DFT results

C4H12F2CuN20 [P4nc] / HSE06+D3(BJ) / calculated E$_{g}$: 4.08 eV
In$_{3}$Cu$_{2}$Sb$_{2}$ [C2/m] / DFT-r2SCAN / volume per atom: 22.3 Å3/atom